r2SCAN meta-GGA run on 1T-platinum(IV) sulfide (P3̄m1), +2.25% shear strain between [11-20] and [0001] (remark: doubtful) finished: electron band mass = 0.30 m0
rVV10 run on Br₁₄C₂₀N₄ (P1̄), at 3 GPa finished: electron band mass = 1.45 m0
GFN1-xTB (tight binding) run on WMoSSe3 (P21/m), at 0.5 GPa (remark: doubtful: it relaxed to a cell whose proportions differ from the given one's by over 8%) finished: electron band mass = 0.78 m0
r2SCAN+D3(BJ) run on C₂₀H₂₈Br₂O₄ (P2₁/c), at 4 GPa (remark: doubtful) finished: electron band mass = 5.26 m0
HSE06+D3(BJ) run on CH₂ClI (Pna2₁), -0.5% biaxial strain in the (001) plane finished: electron band mass = 1.26 m0
optB88-vdW run on ClCsO₂ (Cmcm), +3% biaxial strain in the (100) plane (remark: doubtful) finished: electron band mass = 0.91 m0
GGA-PBEsol run on Ca₂CdMgP₄Sr₂ (Cm) finished: electron band mass = 0.35 m0
HLE16 run on Ga₆OS₂Se₆ (Imm2), on the lattice of Al6S2OSe6 finished: electron band mass = 0.35 m0
GGA-PBEsol run on YTaN2O (Pmc21), at 5 GPa (remark: doubtful) finished: electron band mass = 0.94 m0
HSE06 hybrid DFT run on wurtzite-derived N₃PZn₂, +2.4% uniaxial strain along [100], other dimensions held finished: electron band mass = 0.33 m0
GGA-PBEsol run on UH2O4 (Cmce) (remark: doubtful) finished: electron band mass = 3.76 m0
mBEEF run on KAlSiO4 (I-4), -1.5% biaxial strain in the (001) plane finished: electron band mass = 0.53 m0
r2SCAN meta-GGA run on O₅PbSr₄ (I4) finished: electron band mass = 0.75 m0
DFT-LDA run on rutile SnO2 (P42/mnm), -2.25% biaxial strain in the (100) plane, other dimensions held finished: electron band mass = 0.23 m0 [observed: unstrained SnO2 (P42/mnm): electron mass = 0.3 m_e (density-of-states)]
HSE06 hybrid DFT run on AlBr₆Sc (Fm3̄m) finished: electron band mass = 0.48 m0
GGA-PBEsol run on K2LiAg3V2O8 (P-4) finished: electron band mass = 0.87 m0
r2SCAN meta-GGA run on MgPb₃Se₄ (R3̄m) finished: electron band mass = 0.25 m0
GGA-PBEsol run on LiNaS₂Zn (P3m1), -0.75% biaxial strain in the (0001) plane finished: electron band mass = 0.21 m0
GGA-PBEsol run on CaTe2O5 (C2/c) finished: electron band mass = 0.91 m0
r2SCAN+D3(BJ) run on C₄H₉N₇ (P2₁/m), at 4 GPa finished: electron band mass = 2.87 m0
GLLB-SC run on indium monosulfide (P6₃/mmc) finished: electron band mass = 0.21 m0 [observed: InS (orthorhombic, Pnnm): electron mass = 0.4 m_e]
DFT-LDA run on 2H-YCuO2 (P63/mmc) finished: electron band mass = 0.70 m0
r2SCAN meta-GGA run on As₂CsMg₃PZn (Pmm2), -0.5% biaxial strain in the (010) plane finished: electron band mass = 0.31 m0
LMBJ run on CsGeH (P21/m) (remark: doubtful) finished: electron band mass = 0.27 m0
LAK run on AlB₄N₅ (I4̄m2), -1.5% biaxial strain in the (100) plane, other dimensions held finished: electron band mass = 0.51 m0
SG4 run on LiAgAlInS4 (I-4), +0.75% shear strain between [001] and [100] finished: electron band mass = 0.26 m0
r2SCAN+rVV10 run on carbon oxysulfide (R3m), +2% biaxial strain in the (10-10) plane, other dimensions held finished: electron band mass = 1.62 m0
r2SCAN+rVV10 run on Pb3STeSe (C2/m) (remark: doubtful) finished: electron band mass = 0.15 m0
WC run on AgH₆MnNa (F4̄3m) (remark: doubtful) finished: electron band mass = 1.07 m0
r2SCAN meta-GGA run on AgF₆RbSi (P312) finished: electron band mass = 0.69 m0
WC run on β-quartz-type aluminium phosphate finished: electron band mass = 0.55 m0
HSE06 hybrid DFT run on GeLi₂S₄Sn (Cm) finished: electron band mass = 0.46 m0